Calculated properties

| formula | symmetry | method | largest on-site spin moment [Bohr magnetons] |
|---|---|---|---|
| tetragonal F9 K3 Mg1 Ni2 | P4/mmm | PBE+U | 1.850 |
| CdMn3Te4 | P-3m1 | optB86b-vdW | 4.009 |
| trigonal Cr1 Li2 O4 Sr1 | P3<sub>1</sub>21 | r2SCAN | 1.860 |
| YPbCo3O7 | Cm | r2SCAN | 2.860 |